| formula | symmetry | system | theory | result | lab value |
|---|---|---|---|---|---|
| rhombohedral CaHf$_2$TiN$_4$ | R$\bar{3}$m, #166 | - | r²SCAN | density ρ 8.87 g/cc; decomposition energy ΔE$_d$ (compound minus competing phases) 25 meV/atom; crystal binding energy relative to isolated atoms 6.68 eV atom⁻¹; density of states at the Fermi level 0.25 per eV per atom | - |
| orthorhombic NaMg$_2$Se$_2$Cl | Pmc2$_1$, #26 | nonmagnetic calculation | r²SCAN | density ρ 2.70 g/cc; crystal binding energy relative to isolated atoms 3.44 eV atom⁻¹ | - |
| antiperovskite La3InN | Pm-3m | - | r²SCAN | density ρ 6.68 g/cc; decomposition energy ΔE$_d$ (compound minus competing phases) -74 meV/atom; crystal binding energy relative to isolated atoms 4.83 eV atom⁻¹; density of states at the Fermi level 0.43 per eV per atom | density 6.821 g/cm³ (cubic, calculated from X-ray lattice parameter) |
| cubic Hf$_2$NbIn | Fm$\bar{3}$m, #225 | - | r2SCAN+rVV10 | density ρ 11.54 g/cc; decomposition energy ΔE$_d$ (compound minus competing phases) 90 meV/atom; crystal binding energy relative to isolated atoms 5.80 eV atom⁻¹; density of states at the Fermi level 0.75 per eV per atom | - |
| orthorhombic DyPtGe | Pnma, #62 | - | r²SCAN | density ρ 12.37 g/cc; decomposition energy ΔE$_d$ (compound minus competing phases) 7 meV/atom; density of states at the Fermi level 0.39 per eV per atom | - |
| NaAuTe | Pnma | - | r2SCAN+rVV10 | density ρ 7.02 g/cc; decomposition energy ΔE$_d$ (compound minus competing phases) 26 meV/atom; crystal binding energy relative to isolated atoms 3.04 eV atom⁻¹ | - |
| hexagonal Pt$_2$Au | P6$_3$mc, #186 | - | r²SCAN | density ρ 20.33 g/cc; decomposition energy ΔE$_d$ (compound minus competing phases) 51 meV/atom; crystal binding energy relative to isolated atoms 4.85 eV atom⁻¹; density of states at the Fermi level 1.13 per eV per atom | - |
| tetragonal Pb$_2$Cl$_3$F | P$\bar{4}$m2, #115 | - | r²SCAN | density ρ 6.39 g/cc; decomposition energy ΔE$_d$ (compound minus competing phases) 105 meV/atom | - |
| trigonal Na$_2$SiH$_6$ | P$\bar{3}$m1, #164 | - | r²SCAN | density ρ 1.57 g/cc; decomposition energy ΔE$_d$ (compound minus competing phases) -4 meV/atom; crystal binding energy relative to isolated atoms 2.45 eV atom⁻¹ | - |
| orthorhombic NbVB$_4$ | Immm, #71 | - | GGA-PBEsol | density ρ 6.12 g/cc; density of states at the Fermi level 0.42 per eV per atom | - |
| tetragonal Rb$_2$SeCl$_4$ | P4/mmm, #123 | - | r2SCAN+rVV10 | density ρ 2.90 g/cc; decomposition energy ΔE$_d$ (compound minus competing phases) 45 meV/atom; crystal binding energy relative to isolated atoms 2.88 eV atom⁻¹ | - |
| orthorhombic MgB$_4$ | Pnma, #62 | - | r²SCAN | density ρ 2.53 g/cc; decomposition energy ΔE$_d$ (compound minus competing phases) -7 meV/atom; crystal binding energy relative to isolated atoms 5.47 eV atom⁻¹ | density 2.495 g/cm³ (pycnometry) |
| tetragonal PbSn | P4/mmm, #123 | - | r2SCAN+rVV10 | density ρ 9.40 g/cc; decomposition energy ΔE$_d$ (compound minus competing phases) 99 meV/atom; crystal binding energy relative to isolated atoms 3.19 eV atom⁻¹; density of states at the Fermi level 0.40 per eV per atom | - |
| orthorhombic Ba$_2$PN$_3$ | Cmcm, #63 | - | r²SCAN | density ρ 5.58 g/cc; decomposition energy ΔE$_d$ (compound minus competing phases) 99 meV/atom; crystal binding energy relative to isolated atoms 4.65 eV atom⁻¹ | - |
| LuMgCo2B8 | Amm2 | - | r²SCAN | density ρ 6.37 g/cc; decomposition energy ΔE$_d$ (compound minus competing phases) 18 meV/atom; crystal binding energy relative to isolated atoms 5.84 eV atom⁻¹; density of states at the Fermi level 0.24 per eV per atom | - |
| trigonal BiSnSbO$_6$ | P312, #149 | - | r²SCAN | density ρ 7.34 g/cc; crystal binding energy relative to isolated atoms 4.40 eV atom⁻¹ | - |
| tetragonal AcSnO$_2$Br | I4mm, #107 | - | r²SCAN | density ρ 6.86 g/cc; decomposition energy ΔE$_d$ (compound minus competing phases) 100 meV/atom; crystal binding energy relative to isolated atoms 5.21 eV atom⁻¹ | - |
| cubic LaNiBi | F$\bar{4}$3m, #216 | - | r2SCAN+rVV10 | density ρ 9.09 g/cc; crystal binding energy relative to isolated atoms 4.66 eV atom⁻¹ | - |
| KCuS2 | C2/c | - | r²SCAN | density ρ 2.56 g/cc; decomposition energy ΔE$_d$ (compound minus competing phases) 155 meV/atom | - |
| orthorhombic LiSrP | Pnma, #62 | - | GGA-PBEsol | density ρ 3.31 g/cc | - |
| orthorhombic IrCuGaAl | Cmme, #67 | - | r²SCAN | density ρ 10.93 g/cc; decomposition energy ΔE$_d$ (compound minus competing phases) 14 meV/atom; crystal binding energy relative to isolated atoms 4.92 eV atom⁻¹; density of states at the Fermi level 0.09 per eV per atom | - |
| AgAuF4 | I4/mcm | - | r2SCAN+rVV10 | density ρ 7.36 g/cc; decomposition energy ΔE$_d$ (compound minus competing phases) -80 meV/atom; crystal binding energy relative to isolated atoms 3.05 eV atom⁻¹ | - |
| monoclinic Ag$_4$CuI$_4$Br | P2$_1$, #4 | - | r2SCAN+rVV10 | density ρ 5.65 g/cc; decomposition energy ΔE$_d$ (compound minus competing phases) 33 meV/atom; crystal binding energy relative to isolated atoms 2.66 eV atom⁻¹ | - |
| rhombohedral AgNbS$_2$ | R3m, #160 | - | r²SCAN | density ρ 6.01 g/cc; decomposition energy ΔE$_d$ (compound minus competing phases) 48 meV/atom; crystal binding energy relative to isolated atoms 4.70 eV atom⁻¹; density of states at the Fermi level 0.03 per eV per atom | - |